Computed values

- Ge5Si11 [Cm]: r2SCAN lattice constant a 25.50 Å, lattice constant b 3.896 Å, lattice constant c 6.748 Å
- B2 ruthenium aluminide, Sc substitutional on Ru (Sc_Ru), 1/16 substitution: r2SCAN lattice constant a 3.003 Å, mean distance from the doped site to its 8 nearest neighbours 2.750 Å, change in volume per atom 2.081 %
- Ru₂LaSrSi₂ [P4mm]: r2SCAN lattice constant a 4.261 Å, lattice constant c 7.451 Å
- HfTa2NbC4 [Pmm2], Ti substituting for Ta (site 2 of 2), 1 in 8: r2SCAN lattice constant a 3.178 Å, lattice constant b 4.498 Å, lattice constant c 6.380 Å, mean distance from the doped site to its 6 nearest neighbours 2.230 Å, change in volume per atom -0.450 %
- CuAl5 [P-3m1], Ag substituting for Cu, 1 in 4: r2SCAN lattice constant a 2.824 Å, lattice constant c 13.30 Å, mean distance from the doped site to its 12 nearest neighbours 2.747 Å, change in volume per atom 1.685 %
- Ga₄InP₄Sb [Cm]: r2SCAN lattice constant a 13.32 Å, lattice constant b 4.007 Å, lattice constant c 9.839 Å, density 4.650 g/cm³, mean distance to the nearest neighbour 2.401 Å, β of the conventional cell 119.6 °
- ScBaB₂O₆ [R3̄]: r2SCAN lattice constant a 5.182 Å, lattice constant c 16.85 Å
- Pb₂ScLiO₆ [R3]: r2SCAN lattice constant a 5.461 Å, lattice constant c 14.58 Å
- PtAg3 [Pm-3m], Bi substituting for Ag, 1 in 24: r2SCAN lattice constant a 4.072 Å, mean distance from the doped site to its 12 nearest neighbours 2.934 Å, change in volume per atom 1.516 %
- Bi2Sb2S3Te3 [Pm]: r²SCAN+D3(BJ) lattice constant a 7.164 Å, lattice constant b 4.139 Å, lattice constant c 10.48 Å, density 6.284 g/cm³, mean distance to the nearest neighbour 2.791 Å, β of the conventional cell 104.1 °
- Mo2Cr [P-3m1]: r2SCAN lattice constant a 4.315 Å, lattice constant c 2.667 Å
- La3Al2O7 [I4/mmm], K substituting for La (9-fold site), 1 in 12: PBEsol lattice constant a 3.759 Å, lattice constant c 20.02 Å, mean distance from the doped site to its 9 nearest neighbours 2.693 Å, change in volume per atom -0.035 %
- B2 FeCo, Pb substitutional on Fe (Pb_Fe), 1/16 substitution: PBEsol lattice constant a 2.828 Å, mean distance from the doped site to its 8 nearest neighbours 2.563 Å, change in volume per atom 2.806 %
- Cd5HgTe6 [P1]: r2SCAN lattice constant a 4.641 Å, lattice constant b 8.035 Å, lattice constant c 12.27 Å
- Cd2HgZn2Se5 [R3m]: HSE06 lattice constant a 4.215 Å, lattice constant c 52.05 Å, density 5.916 g/cm³, mean distance to the nearest neighbour 2.558 Å, shortest distance between two atoms 2.461 Å
- SnAuPt₆ [P4/mmm], Cu substitutional on Au (Cu_Au), 1/4 substitution: r2SCAN lattice constant a 3.992 Å, lattice constant c 7.972 Å, mean distance from the doped site to its 12 nearest neighbours 2.774 Å, change in volume per atom -0.986 %
- Ni3C [R-3c], Al substituting for Ni, 4.17% Al: r2SCAN lattice constant a 4.573 Å, lattice constant c 12.85 Å, mean distance from the doped site to its 2 nearest neighbours 2.063 Å, change in volume per atom 1.134 %
- Fe₄CeB₄ [P4₂/n]: r2SCAN lattice constant a 6.964 Å, lattice constant c 3.779 Å
- Ni₄RuSi₁₀ [R3̄m], Ge substitutional on Si (Ge_Si) (site 4 of 5), 3.33% Ge-doped: PBEsol lattice constant a 3.829 Å, lattice constant c 47.53 Å, mean distance from the doped site to its 10 nearest neighbours 2.606 Å, change in volume per atom 0.516 %
- TiAu₃NaTe₄ [P4̄3m]: r2SCAN lattice constant a 6.485 Å
- delafossite CuAlO2 [R-3m], Ta substituting for Cu, 25% Ta: r2SCAN lattice constant a 2.838 Å, lattice constant c 17.75 Å, mean distance from the doped site to its 2 nearest neighbours 1.960 Å, change in volume per atom 4.207 %
- SnNi₂ [P6₃/mmc]: r2SCAN lattice constant a 4.245 Å, lattice constant c 5.225 Å, density 9.613 g/cm³, mean distance to the nearest neighbour 2.505 Å, shortest distance between two atoms 2.451 Å
- CdLiRbS₂ [I4̄m2], Na substitutional on Li (Na_Li), 1/5 substitution: r2SCAN lattice constant a 4.231 Å, lattice constant c 13.87 Å, mean distance from the doped site to its 4 nearest neighbours 2.679 Å, change in volume per atom 1.808 %
- TlSr₂NaCl₆ [R3], Ba substitutional on Sr (Ba_Sr) (site 2 of 2), 1/8 substitution: r2SCAN lattice constant a 7.516 Å, lattice constant c 19.65 Å, mean distance from the doped site to its 6 nearest neighbours 3.042 Å, change in volume per atom 1.297 %
- FeCo5Ga4 [P4/mmm]: PBEsol lattice constant a 2.833 Å, lattice constant c 14.19 Å, density 9.177 g/cm³, mean distance to the nearest neighbour 2.447 Å, shortest distance between two atoms 2.417 Å
- Ti3Sn [Pm-3m], Sb substituting for Sn, 1 in 8: r2SCAN lattice constant a 4.154 Å, mean distance from the doped site to its 12 nearest neighbours 2.931 Å, change in volume per atom -0.066 %
- MoSi2-type AlCr₂, Na substitutional on Cr (Na_Cr), 1/18 substitution: r2SCAN lattice constant a 2.951 Å, lattice constant c 8.714 Å, mean distance from the doped site to its 4 nearest neighbours 2.555 Å, change in volume per atom 2.460 %
- W₂Nb₂STe₇ [P3m1], Sb substitutional on S (Sb_S), 1/4 substitution: r²SCAN+rVV10 lattice constant a 3.577 Å, lattice constant c 27.73 Å, mean distance from the doped site to its 3 nearest neighbours 2.765 Å, change in volume per atom 1.015 %
- Ca₃BPO₃ [P6₃/mmc], Al substitutional on B (Al_B), 1/6 substitution: r2SCAN lattice constant a 5.132 Å, lattice constant c 11.82 Å, mean distance from the doped site to its 3 nearest neighbours 1.657 Å, change in volume per atom 2.794 %
- HgLiFrSe₂ [I4̄m2]: PBEsol lattice constant a 4.376 Å, lattice constant c 14.70 Å, density 6.943 g/cm³, mean distance to the nearest neighbour 2.894 Å, shortest distance between two atoms 2.678 Å
- AlTa₃C₂ [P6₃/mmc], Zr substitutional on Ta (Zr_Ta) (3-fold site), 1/24 substitution: r2SCAN lattice constant a 3.098 Å, lattice constant c 19.20 Å, mean distance from the doped site to its 3 nearest neighbours 2.257 Å, change in volume per atom 0.713 %
- Ru10Pd2Ga11Pb [P1]: r2SCAN lattice constant a 7.426 Å, lattice constant b 7.426 Å, lattice constant c 7.447 Å